{"formula": "ordered Hf0.5Zr0.5O2", "sg": "Cmmm", "case": "substitutional Pb on the Hf site", "xc": "HSE", "remark": "this charge state isn't settled", "nearest-neighbour Pb–O distance, charge state +2 [angstrom]": 2.04, "off-centre displacement of the Pb atom at charge +2 [angstrom]": 0.37, "nearest-neighbour Pb–O distance, charge state 0 [angstrom]": 2.12, "off-centre displacement of the Pb atom at charge 0 [angstrom]": 0.00, "nearest-neighbour Pb–O distance, charge state -2 [angstrom]": 2.32, "off-centre displacement of the Pb atom at charge -2 [angstrom]": 0.01}
{"formula": "HfO2", "sg": "P42/nmc", "case": "substitutional Pb on the Hf site", "xc": "r²SCAN", "remark": "this charge state isn't settled", "nearest-neighbour Pb–O distance, charge state -3 [angstrom]": 2.42, "off-centre displacement of the Pb atom at charge -3 [angstrom]": 0.06}
{"formula": "cubic Y2O3", "sg": "Ia-3", "case": "substitutional Pb on the Y site, site 8a, first coordination shell 6 × O, average site–O distance 2.28 Å", "xc": "HSE", "nearest-neighbour Pb–O distance, charge state +1 [angstrom]": 2.20, "off-centre displacement of the Pb atom at charge +1 [angstrom]": 0.00, "nearest-neighbour Pb–O distance, charge state -2 [angstrom]": 2.50, "off-centre displacement of the Pb atom at charge -2 [angstrom]": 0.34, "nearest-neighbour Pb–O distance, charge state -3 [angstrom]": 2.47, "off-centre displacement of the Pb atom at charge -3 [angstrom]": 0.64}
{"formula": "α-Ga2O3", "sg": "R-3c", "case": "Pb on Ga's site", "xc": "r²SCAN", "nearest-neighbour Pb–O distance, charge state +1 [angstrom]": 2.06, "off-centre displacement of the Pb atom at charge +1 [angstrom]": 0.09, "nearest-neighbour Pb–O distance, charge state 0 [angstrom]": 2.15, "off-centre displacement of the Pb atom at charge 0 [angstrom]": 0.27, "nearest-neighbour Pb–O distance, charge state -1 [angstrom]": 2.24, "off-centre displacement of the Pb atom at charge -1 [angstrom]": 0.42}